Calculated properties

r²SCAN + defect scattering theory gives CaSi2 [R-3m] (remark: not checked against measurements) a residual resistivity per at.% excess Ca in the dilute limit, with Si vacancies at the 6c Si site having another Si as nearest neighbor at 2.38 Å of 264 μΩ-cm and a Δρ0 per at.% excess Si, Ca-vacancy-compensated, dilute limit of 59.5 μΩ-cm.